DFT results

With PBE0-D3(BJ)/SMD//B3LYP-D4, we obtain for the wet chemical oxidation of the Ge-Si bond in SiGe (cluster model GeH(GeH3)2-SiH3) by HO2⁻ in water (pathway other than the lowest located, oxidation via two or more elementary steps, 3 additional waters treated explicitly, 1 molar etchant) (remark: this method missed its lab check; ωB97M-V's barriers for Ge and SiGe are far above those from measured etch rates) a Gibbs energy of activation at 25 °C taken as the largest increase from the reactants or any preceding minimum of 44.9 kJ/mol.

With scalar-relativistic r2SCAN, we obtain for a single gas-phase pair of neutral B and V atoms (lowest-energy state found, μ > 0 for V(δ+) polarity) a μ at 0.8 Å separation of 3.10 D, a μ at 0.9 Å separation of 0.01 D, a μ at 1 Å separation of 2.66 D, a μ at 1.1 Å separation of 4.09 D, a μ at 1.2 Å separation of 4.75 D and a μ at 1.3 Å separation of 5.09 D.

Calculations on a Sn–vacancy defect pair (SnGa–VN) in hexagonal GaN (μ_tot(q = +2) = 0 μB, μ_tot(q = +1) = 1 μB) with r²SCAN (remark: such energies were too low in their lab check) yield a Franck-Condon photoionization energy for electron release from charge +1 of 1.21 eV and an E_em for hole capture at q = +1 (vertical, if radiative) of 1.16 eV.

Calculations on Mo(110), with half a layer of O in threefold hollows (2×1), after adsorbing 10.7 Cl per nm² (1.12 nm² cell) with r2SCAN+rVV10 (remark: a rebuilt layer, which a real surface needn't reach) yield a total number of ruptured back bonds in the cell of 10.

Calculations on the reaction Mn(OAc)(g) + e⁻ → Mn⁺(g) + OAc(g) + 2e⁻ with B2GP-PLYP-D3(BJ)//ωB97X-D3(BJ) (remark: not checked against measurements) yield a thermochemical threshold E_th(0 K) of 10.99 eV.

With r²SCAN, we obtain for the nearest metal to an H on metal at an O vacancy holding two H (charge +2) in amorphous InGaZnO4 of low density (5.24 g/cm³) (remark: such values missed their lab check; a learned potential made the glass; some sites include a lasting rearrangement of the glass) an absolute ⁷¹Ga C_Q (mean of 6 sites where that metal is Ga) of 14.1 MHz, a smallest magnitude of the ⁷¹Ga quadrupole coupling constant C_Q over 6 sites where the metal is Ga of 9.6 MHz, a largest magnitude of the ⁷¹Ga quadrupole coupling constant C_Q over 6 sites where the metal is Ga of 21.3 MHz and a SD (1σ) of absolute ⁷¹Ga C_Q values (6 Ga sites) of 5.2 MHz.

With HSE06-D3(BJ)//r2SCAN+rVV10, we obtain for the reaction Si3H8(g) → Si3H7* + H* (dissociative adsorption) at neighbouring atoms of two dimers in one row (bare Si and bare Si) on unpassivated, adsorbate-free Si(001) surface, 2×1 (2.36 nm² supercell) (remark: r2SCAN+rVV10 missed its lab check on barriers; other bonds change too) an activation energy of the reverse reaction of 3.19 eV.

With transition-state theory on optB88-vdW//r2SCAN+rVV10, we obtain for the reaction [C6H17N2Si]* + Hf(NEtMe)4 → NEtMe* + [C6H17N2Si]Hf(NEtMe)3* (Hf(NEtMe)4 = tetrakis(ethylmethylamido)hafnium) at a full inhibitor layer of bis(dimethylamino)dimethylsilane (bound by SiMe2(NMe2)2 → SiC6H17N2* + ½ H2; 1.9 per nm²), less one molecule per cell, on clean Ru(0001) (A = 1.57 nm², P = 10 Pa) (remark: not checked against measurements; from a constrained structure, not a true saddle; the final products' energy is unknown; with estimated vibrations) a log10(net TOF / s⁻¹) at 150 °C, without competing reactions of -22.5, a log10(net TOF / s⁻¹) at 250 °C, without competing reactions of -18.6 and a log10(net TOF / s⁻¹) at 350 °C, without competing reactions of -16.7.